Formula  Symmetry  Method  Remark  Energy of mixing from W3S2 and W3Se2 in the I4/mmm structure [meV/atom]
orthorhombic ordered W₃Se₀.₅S₁.₅  Amm2  rev-vdW-DF2  doubtful: it includes the strain energy of another functional's geometry  2.940